Computed values

r2SCAN+rVV10 on r2SCAN geometries gives the recoil ejection of HfF from the surface of reconstructed bare monoclinic HfO2(001) with O then replaced by 2 F at 8.5 per nm² (kick along the outward normal to the group HfF as a whole, which has 1 Hf-O and 5 Hf-F bonds to the surface and whose Hf lies 1.57 Å below the highest atom, 1.06 nm² cell at 0 K) (remark: not checked against measurements) an unrelaxed removal energy of neutral HfF (all atoms fixed) of 21.83 eV.